Task: estimate the r2SCAN result for ScNiZn2 in F-43m.
Answer: reflectance at 450 nm 39 %, reflectance at 550 nm 52 %, reflectance at 633 nm 64 % and reflectance at 650 nm 64 %

Task: estimate the r2SCAN result for ZrCuGe in Pnma, #62.
Answer: absorptive part of the interband relative permittivity at 3 eV 15 and absorptive part of the interband relative permittivity at 5 eV 12

Task: estimate the r2SCAN result for BaCa5Zn4 in P4/mmm.
Answer: ρ × λ (worst axis) 25.8 ×10⁻¹⁶ Ω m²

Task: estimate the r2SCAN result for SmPS in Pnma, #62 (remark: 4f levels left out).
Answer: E_hull 0.0 meV per atom and volumetric mass density 5.58 g cm⁻³